Formula	Case	Functional	Result
gaseous MoCpCl(CO)3⁺	doublet, cation of: tricarbonylchloro(cyclopentadienyl)molybdenum	ωB97X-D3(BJ)	largest C-Mo-Cl angle 119 degrees; smallest C-Mo-Cp angle 108 degrees; largest C-Mo-Cp angle 115 degrees; Cl-Mo-Cp angle 126 degrees
gaseous MoCl2(CO)3⁺	doublet, cation of: tricarbonyldichloromolybdenum	ωB97X-D3(BJ)	largest C-Mo-Cl angle 113 degrees; Cl-Mo-Cl angle 134 degrees